orthorhombic SrPdGa3 (Cmcm), uniaxially strained by +3% along [100]; DFT (LDA); DOS within ~0.2 eV of EF 0.311 states/eV per atom
SrLiSn (P63/mmc), +1.5% biaxial strain in the (0001) plane, other dimensions held; DFT (PBEsol); average nearest-neighbour interatomic distance 3.130 Å; min. Li–1NN distance 2.977 Å; d_max from Li to its first coordination shell 2.977 Å